First-principles data

When Sn₂Zn₂La₃ in #71 is calculated with r2SCAN, the nearest-neighbour spacing d(Zn–Zn) is 2.39 Å, the minimum zinc–tin bond distance d_min is 2.71 Å and the minimum lanthanum–zinc bond distance d_min is 3.32 Å.
When Sn₇Ir₃Ca in #167 is calculated with r2SCAN, the reflectance at 450 nm is 51 %, the reflectance at 550 nm is 49 %, the reflectance at 633 nm is 53 % and the reflectance at 650 nm is 53 %.
We ran r2SCAN on In₂PtPd₉ in #123 and found that its real permittivity ε′ at 633 nm is -10 and its imaginary part of the dielectric constant at a wavelength of 633 nm is 17.
When C5H15NO6P2 in P-1 is calculated with r2SCAN+rVV10, the nitrogen electric field gradient (Vzz) is -4.06 ×10²¹ V/m², the nitrogen electric field gradient (EFG) asymmetry parameter is 0.41, the N quadrupolar coupling magnitude is 2.01 MHz and the highest pure quadrupole resonance frequency of nitrogen is 1.71 MHz.
We ran r2SCAN+U on Cd₂EuAs₂ in #164 and found that its mean Eu spin magnetic moment including the spin polarization it induces is 6.99 μB.
When InBaNa₂F₈ in #10 is calculated with r2SCAN, the nearest-neighbour spacing d(F–F) is 1.96 Å, the minimum indium–fluorine bond distance d_min is 2.04 Å, the minimum sodium–fluorine bond distance d_min is 2.21 Å and the minimum barium–fluorine bond distance d_min is 2.57 Å.
We ran r2SCAN on RhZr in #62 and found that its mean net atomic charge of Zr from Bader analysis is 1.59 e and its mean net atomic charge of Rh from Bader analysis is -1.59 e.
We ran r2SCAN on AlGaTi₂ in #123 and found that its C11 is 196 GPa, its C12 is 87.6 GPa, its C13 is 88.7 GPa, its C33 is 199 GPa, its C44 is 121 GPa and its C66 is 74.8 GPa.